Calculated properties

[LAK on r²SCAN geometries] amorphous InGaZnO4, O atom (bonded to 1 In, 1 Ga and 1 Zn; to 2 In, 1 Ga and 1 Zn without the defect; 3.32 Å from the defect) at interstitial H (charge -1; as a hydroxyl; nearest metals Zn at 2.4 Å, Ga at 2.5 Å, Ga at 2.5 Å, In at 2.7 Å and Zn at 3.2 Å) (remark: such values missed their lab check; a learned potential made the glass; metals trap two of the electrons, and in HSE06 such forms are almost never as stable as charge +1; includes a lasting rearrangement of the glass): quadrupole coupling C_Q of ¹⁷O = 5.30 MHz
[r²SCAN] amorphous Ga2O3, O atom (bonded to 3 Ga; 2.17 Å from the defect) at an O vacancy holding one H (charge +1; as H on metal; the missing O was bonded to 4 Ga; nearest metals Ga at 1.8 Å, Ga at 2.1 Å, Ga at 2.2 Å, Ga at 2.3 Å and Ga at 3.4 Å) (remark: such values missed their lab check; a learned potential made the glass): quadrupole coupling C_Q of ¹⁷O = 5.11 MHz, field-gradient asymmetry η = 0.42